DFT results

| formula | case | functional | remark | bond strength (BDE, 0 K) [eV] |
|---|---|---|---|---|
| gas-phase dissociation RhCp(CO)(PH3) → RhCp(CO) + PH3 | - | r2SCAN-D4//ωB97X-D3(BJ) | not checked against measurements; a ground state's spin is unsure | 2.14 |
| reaction BH(PH3)(g) → BH(g) + PH3(g) | - | r2SCAN-D4//ωB97X-D3(BJ) | not checked against measurements | 1.60 |
| gas-phase fragmentation of S(OH) into atomic sulfur and OH | - | r2SCAN-D4//ωB97X-D3(BJ) | not checked against measurements | 3.31 |
| the gas-phase dissociation ScCl2(OMe) → ScCl(OMe) + Cl | - | ωB97M-V//ωB97X-D3(BJ) | not checked against measurements | 5.23 |
| the gas-phase dissociation SiH3(OtBu) → SiH2(OtBu) + H | - | ωB97M-V//ωB97X-D3(BJ) | not checked against measurements | 3.94 |
| the gas-phase dissociation AuMe(CO) → AuMe + CO | - | B2GP-PLYP-D3(BJ)//ωB97X-D3(BJ) | not checked against measurements | 1.49 |
| Mo(OH) + Cl channel of gas-phase MoCl(OH) dissociation | - | B2GP-PLYP-D3(BJ)//ωB97X-D3(BJ) | not checked against measurements | 4.28 |
| gas-phase dissociation Si(NMe2)(OMe) → Si(NMe2) + OCH3 | - | PBE0-D3(BJ)//ωB97X-D3(BJ) | not checked against measurements | 4.32 |
| gas-phase dissociation WMe4 → WMe3 + CH3 | - | CCSD(T)//ωB97X-D3(BJ) | not checked against measurements | 2.92 |
| gas-phase dissociation SnH3Me → SnH3 + CH3 | - | PBE0-D3(BJ)//ωB97X-D3(BJ) | not checked against measurements | 2.84 |
| TeF + H channel of gas-phase TeHF dissociation | - | CCSD(T)//ωB97X-D3(BJ) | not checked against measurements | 2.63 |
| gas-phase dissociation Si(OH)(OMe)2 → Si(OH)(OMe) + OCH3 | - | CCSD(T)//ωB97X-D3(BJ) | not checked against measurements | 2.85 |
| SiOBr + F channel of gas-phase SiOFBr dissociation | - | PBE0-D3(BJ)//ωB97X-D3(BJ) | not checked against measurements | 5.84 |
| gas-phase dissociation styrene → C8H7 (SMILES [CH]=Cc1ccccc1) + H | - | ωB97M-V//ωB97X-D3(BJ) | not checked against measurements | 4.73 |
| gas-phase dissociation BH3(PMe3) → BH2(PMe3) + H | - | B2GP-PLYP-D3(BJ)//ωB97X-D3(BJ) | not checked against measurements | 3.86 |
| HOCH + H channel of gas-phase CH2OH dissociation | parent molecule: hydroxymethyl radical | r2SCAN-D4//ωB97X-D3(BJ) | not checked against measurements | 3.78 |